Within HSE06, monoclinic GaV3O8 (space group Cm) is found to have a maximum local magnetic moment of 0.70 Bohr magnetons, a μ_0M of 0.00 T and an energy gain of the FM state over the most stable alternative spin configuration of -19 meV per magnetic atom.
Within r²SCAN, Li6CoCl8 (space group Fm-3m) is found to have a maximum local magnetic moment of 2.61 Bohr magnetons, a μ_0M of 0.00 T and an energy gain of the FM state over the most stable alternative spin configuration of -2 meV per magnetic atom.
Within r²SCAN, trigonal FeRh5Al6 (space group P-3m1) is found to have a maximum local magnetic moment of 0.74 Bohr magnetons, a μ_0M of 0.03 T, an absolute spin polarisation at the Fermi level of 10 % and an energy gain of the FM state over the most stable alternative spin configuration of 5 meV per magnetic atom.
Within r²SCAN, hexagonal Fe3NiP2 (space group P-62m) is found to have a maximum local magnetic moment of 2.42 Bohr magnetons, a μ_0M of 0.00 T, an absolute spin polarisation at the Fermi level of 0.00 % and an energy gain of the FM state over the most stable alternative spin configuration of -22 meV per magnetic atom.